Simulation summary

Crystal; Space group; Case; Functional; Result
ScGe2SbS5; -; atomically thin sheet, +0.5% biaxial strain in its plane; HSE06; theoretical minimum vertical band gap 1.183 eV
NbW intermetallic; Pm-3m; -; PBE; "unit cell dimension a 3.239 Å; density 13.52 g/cm³; mean nearest-neighbour distance 2.805 Å"